DFT (PBEsol) gives SrLaOs2N4 (P4/mmm) a resistivity of a square wire of width 8 nm at 300 K of 9.6 uOhm cm. DFT (r2SCAN) predicts that Ca8Si19O40F12 (P1, No. 1) has a high-frequency relative permittivity of 2.27, a frequency of the lowest Γ-point optical mode of 23 cm-1 and a maximum phonon frequency ω_max at Γ (with NAC) of 1246 cm-1. hybrid DFT (HSE06) predicts that alpha-aluminium oxide (R-3c, No. 167) has a ΔHf of -3.15 eV atom⁻¹. In the lab, it shows a formation enthalpy of -1669.8 kJ/mol (α, 298 K). r2SCAN with spin-orbit coupling, by independent particles and with the shift to HSE06's gap, at 589 nm predicts that SnSbSF3 (P1, No. 1) (gap: HSE06, wavelength: 589, thickness: 500) has an index of refraction at λ = 589 nm with spin–orbit interaction (if hν is below the direct bandgap) of 2.17 and a birefringence at 589 nm (if below the direct band gap, with SOC) of 0.225. r2SCAN, of the electrons alone, at long wavelengths predicts that CsHgScSe3 (Cmcm) has a linear birefringence of 0.635 and a real part of the refractive index of 2.522. r2SCAN+rVV10 gives Ca3CTe (Pm-3m, No. 221) a cell volume per atom of 24.8 Å3/atom. DFT (r2SCAN) gives Sr5Ca4C9S3 (P2_1, No. 4) (remark: without LO-TO splitting) a highest-frequency Γ mode without LO–TO splitting of 1716 cm-1. DFT (r2SCAN) gives B-vanadia a volumetric mass density of 4.23 g/cm³, a decomposition energy (negative if stable) of 49 meV per atom and a cohesive energy (E_coh) of 5.79 eV atom⁻¹. As measured, V2O5 (orthorhombic, Pmmn) has a density of 3.36 g/cm³ and a cohesive energy of 5.629 eV per atom (atomization energy at 0 K). r2SCAN+rVV10 predicts that Hf2In3CCl2 (P-3m1, No. 164) (wavelength: 633, thickness: 10) has a b* (yellowness/blueness) of 3, a chroma in the L*a*b* color space of 3, a solar absorption efficiency of a flat surface of 27 %, a T_vis (daylight, 10 nm thick film) of 45 %, a bandwidth of hyperbolic dispersion of 1.46 eV and a difference in %R between polarizations (λ = 633 nm) of 52 points. DFT (r2SCAN) gives Li2CuVS4 (P-42m, No. 111) a pressure coefficient of the highest zone-center phonon frequency of 11.67 cm⁻¹ per GPa, a mode Grüneisen parameter of the highest-frequency zone-center phonon of 0.41, a Raman pressure coefficient ∂ω/∂p (highest-frequency Raman line) of 11.67 cm⁻¹ per GPa, a lowest mode Grüneisen parameter among Γ-point phonons above 50 cm⁻¹ of -1.48, a bulk modulus from hydrostatic compression of 18 GPa and a highest Γ-point phonon frequency without LO–TO splitting of 502 cm-1. DFT (r2SCAN) gives 4Hb-tantalum(IV) selenide (P6_3/mmc, No. 194) (remark: the magnetic order is undecided) a total magnetic moment per atom of 0.10 μB per atom. PBEsol, from the optical spectrum gives Pt6In2B (Fm-3m, No. 225) (wavelength: 633, thickness: 10) a free-carrier plasma frequency ωp of 3.45 eV. r2SCAN+rVV10 gives YBiTa2O8 (P2, No. 3) a cell volume per atom of 12.7 Å3/atom. DFT (r2SCAN) gives NaZnP (P6_3/mmc, No. 194) a high-frequency relative permittivity of 7.89, a wavenumber of the softest optical phonon of 65 cm-1, a maximum phonon frequency ω_max at Γ (with NAC) of 391 cm-1 and a Na vibrational wavenumber (in phase with its own images) of 146 cm-1. DFT (r2SCAN) gives MoCo2Al2Ge3 (P-1, No. 2) a highest magnetic moment on any atom of 0.77 Bohr magnetons, a spontaneous magnetization of 0.12 T, a magnitude of the spin polarisation P at the Fermi energy of 19 % and a ferromagnetic stabilization energy relative to the lowest competing magnetic order of 9 meV per magnetic atom. DFT (r2SCAN) predicts that Sc2Ti3CN4 (R-3m, No. 166) has a cell volume per atom of 10.3 Å3/atom.